crystal	space group	system	method	remark	result
ScRe2O6	P21/c	r2SCAN structure, axes b < c < a	HSE06 hybrid DFT	-	product ρλ of resistivity and mean free path (constant mean free path, from the conductivity's mean over directions) 27.7 ×10⁻¹⁶ Ω m²
Cd2Lu	P6/mmm, #191	r2SCAN structure	r²SCAN+SOC	the lattice has imaginary phonons at 295 K in one or more functionals	product ρλ of resistivity and mean free path (constant mean free path, along a) 13.2 ×10⁻¹⁶ Ω m²; product ρλ of resistivity and mean free path (constant mean free path, along c) 7.67 ×10⁻¹⁶ Ω m²; product ρλ of resistivity and mean free path (constant mean free path, from the conductivity's mean over directions) 10.6 ×10⁻¹⁶ Ω m²
Ni4YSi	Cmmm, #65	with the a axis shorter than b	HSE06 hybrid DFT	not checked against measurements; this method has a lower state, which isn't used	product ρλ of resistivity and mean free path (constant mean free path, along a) 17.3 ×10⁻¹⁶ Ω m²; product ρλ of resistivity and mean free path (constant mean free path, along b) 9.76 ×10⁻¹⁶ Ω m²; product ρλ of resistivity and mean free path (constant mean free path, along c) 10.9 ×10⁻¹⁶ Ω m²; product ρλ of resistivity and mean free path (constant mean free path, averaged over directions) 11.9 ×10⁻¹⁶ Ω m²
Be17Ti2	R-3m, #166	r2SCAN structure	r2SCAN meta-GGA	-	product ρλ of resistivity and mean free path (constant mean free path, along a) 17.2 ×10⁻¹⁶ Ω m²; product ρλ of resistivity and mean free path (constant mean free path, along c) 18.1 ×10⁻¹⁶ Ω m²; product ρλ of resistivity and mean free path (constant mean free path, from the conductivity's mean over directions) 17.5 ×10⁻¹⁶ Ω m²
Pd3TlH	Pm-3m	r2SCAN structure	DFT (PBEsol)	-	product ρλ of resistivity and mean free path (constant mean free path) 47.8 ×10⁻¹⁶ Ω m²
Hg2Rb	Imma, #74	r2SCAN structure, axes a < b < c	DFT (PBEsol)	-	product ρλ of resistivity and mean free path (constant mean free path, along a) 18.9 ×10⁻¹⁶ Ω m²; product ρλ of resistivity and mean free path (constant mean free path, along b) 20.4 ×10⁻¹⁶ Ω m²; product ρλ of resistivity and mean free path (constant mean free path, along c) 26.6 ×10⁻¹⁶ Ω m²; product ρλ of resistivity and mean free path (constant mean free path, from the conductivity's mean over directions) 21.5 ×10⁻¹⁶ Ω m²
Au3In	Pmmn	with the a axis shorter than b	DFT (PBEsol)	not checked against measurements	product ρλ of resistivity and mean free path (constant mean free path, along a) 8.25 ×10⁻¹⁶ Ω m²; product ρλ of resistivity and mean free path (constant mean free path, along b) 9.31 ×10⁻¹⁶ Ω m²; product ρλ of resistivity and mean free path (constant mean free path, along c) 10.9 ×10⁻¹⁶ Ω m²; product ρλ of resistivity and mean free path (constant mean free path, averaged over directions) 9.36 ×10⁻¹⁶ Ω m²
1T-rhodium ditelluride	-	r2SCAN structure	DFT (PBEsol)	without dispersion, so weakly bound layers or chains may lie too far apart	product ρλ of resistivity and mean free path (constant mean free path, along a) 11.6 ×10⁻¹⁶ Ω m²; product ρλ of resistivity and mean free path (constant mean free path, along c) 22.5 ×10⁻¹⁶ Ω m²; product ρλ of resistivity and mean free path (constant mean free path, from the conductivity's mean over directions) 13.8 ×10⁻¹⁶ Ω m²
pyrite-type palladium diantimonide	-	r2SCAN structure	LAK	-	product ρλ of resistivity and mean free path (constant mean free path) 31.7 ×10⁻¹⁶ Ω m²
PbCaLi	P-6m2, #187	r2SCAN structure	LAK	-	product ρλ of resistivity and mean free path (constant mean free path, along a) 32.6 ×10⁻¹⁶ Ω m²; product ρλ of resistivity and mean free path (constant mean free path, along c) 42.1 ×10⁻¹⁶ Ω m²; product ρλ of resistivity and mean free path (constant mean free path, from the conductivity's mean over directions) 35.2 ×10⁻¹⁶ Ω m²
Re3Ge7	Cmcm, #63	r2SCAN structure, axes a < b < c	LAK	-	product ρλ of resistivity and mean free path (constant mean free path, along a) 36.5 ×10⁻¹⁶ Ω m²; product ρλ of resistivity and mean free path (constant mean free path, along b) 175 ×10⁻¹⁶ Ω m²; product ρλ of resistivity and mean free path (constant mean free path, along c) 198 ×10⁻¹⁶ Ω m²; product ρλ of resistivity and mean free path (constant mean free path, from the conductivity's mean over directions) 78.6 ×10⁻¹⁶ Ω m²
AlZr5Sb3	P63/mcm, #193	r2SCAN structure	LAK	-	product ρλ of resistivity and mean free path (constant mean free path, along a) 32.7 ×10⁻¹⁶ Ω m²; product ρλ of resistivity and mean free path (constant mean free path, along c) 30.0 ×10⁻¹⁶ Ω m²; product ρλ of resistivity and mean free path (constant mean free path, from the conductivity's mean over directions) 31.7 ×10⁻¹⁶ Ω m²
Heusler InAg2Li	Fm-3m, #225	r2SCAN structure	r²SCAN+SOC	-	product ρλ of resistivity and mean free path (constant mean free path) 9.54 ×10⁻¹⁶ Ω m²
Ti3B4	Immm	-	DFT (PBEsol)	not checked against measurements	product ρλ of resistivity and mean free path (constant mean free path, along a) 8.51 ×10⁻¹⁶ Ω m²; product ρλ of resistivity and mean free path (constant mean free path, along b) 18.6 ×10⁻¹⁶ Ω m²; product ρλ of resistivity and mean free path (constant mean free path, along c) 20.9 ×10⁻¹⁶ Ω m²; product ρλ of resistivity and mean free path (constant mean free path, averaged over directions) 13.7 ×10⁻¹⁶ Ω m²
Zr2Sb	I4/mmm	r2SCAN structure	HSE06 hybrid DFT	-	product ρλ of resistivity and mean free path (constant mean free path, along a) 14.4 ×10⁻¹⁶ Ω m²; product ρλ of resistivity and mean free path (constant mean free path, along c) 33.7 ×10⁻¹⁶ Ω m²; product ρλ of resistivity and mean free path (constant mean free path, from the conductivity's mean over directions) 17.8 ×10⁻¹⁶ Ω m²
YIrGe2	Immm	r2SCAN structure, axes a < b < c	r²SCAN+SOC	-	product ρλ of resistivity and mean free path (constant mean free path, along a) 13.3 ×10⁻¹⁶ Ω m²; product ρλ of resistivity and mean free path (constant mean free path, along b) 61.5 ×10⁻¹⁶ Ω m²; product ρλ of resistivity and mean free path (constant mean free path, along c) 49.8 ×10⁻¹⁶ Ω m²; product ρλ of resistivity and mean free path (constant mean free path, from the conductivity's mean over directions) 27.0 ×10⁻¹⁶ Ω m²